{"compound": "Y₂IrPtGa₄", "space_group": "Amm2, no. 38", "method": "r²SCAN", "compression modulus [GPa]": 112}
{"compound": "Hf3O3N2", "space_group": "Cm", "method": "GW (G0W0 from r²SCAN)", "theoretical bandgap energy [eV]": 4.92}
{"compound": "Ni₅Au", "space_group": "Cmmm, no. 65", "method": "r²SCAN", "relative change in magnetic moment per unit volumetric strain, (dM/M)/(dV/V)": 0.82, "B [GPa]": 202}
{"compound": "Rb₂WOCl₅", "space_group": "I4mm, no. 107", "method": "r²SCAN+U+rVV10", "main component V_zz of the EFG tensor at Rb [×10²¹ V/m²]": 2.23, "rubidium electric field gradient (EFG) asymmetry parameter": 0.34, "Rb quadrupolar coupling constant C_Q (absolute value) [MHz]": 7.19, "highest pure quadrupole resonance frequency of rubidium [MHz]": 3.66, "main component V_zz of the EFG tensor at W [×10²¹ V/m²]": -12.5, "tungsten electric field gradient (EFG) asymmetry parameter": 0.00}